First-principles data

PET-MAD-S 1.6 (machine-learned potential) run on cesium iodide (CsI) in Fm-3m, no. 225, -1.5% (001) biaxial strain finished: E(ε) − E(0) = 2.062 meV per atom, average of the two in-plane principal stresses (tension taken as positive) = -0.396 GPa